Q: What does HSE06//r2SCAN+rVV10 give for the removal of one surface atom as AsF3(g) on GaAs(110) surface carrying 11.8 adsorbed fluorine atoms per nm², with no adsorbates beforehand (surface area of 1.35 nm² per cell) (remark: not checked against measurements; a rebuilt layer, which a real surface needn't reach; an upper bound)?
A: The energy required for removal at the least strongly held site found, any ligands being taken from the surface is 2.90 eV.

Q: What does rev-vdW-DF2//r2SCAN+rVV10 give for the removal of one surface atom as SiS(g) on initially unpassivated, dimerized silicon (100) in the buckled p(2×2) structure, after adsorbing 1.7 sulfur atoms per nm² (surface area of 1.18 nm² per cell) (remark: not checked against measurements; an upper bound)?
A: The energy required for removal at the least strongly held site found, any ligands being taken from the surface is 4.06 eV.

Q: What does RPBE//r2SCAN+rVV10 give for the removal of one surface atom as GeBr4(g) on Ge(100)-(2×1), with one H on each dimer atom, after replacing 6.3 H per nm² by Br (1.28 nm² cell) (remark: not checked against measurements; an upper bound)?
A: The energy required for removal at the least strongly held site found, any ligands being taken from the surface is 2.46 eV.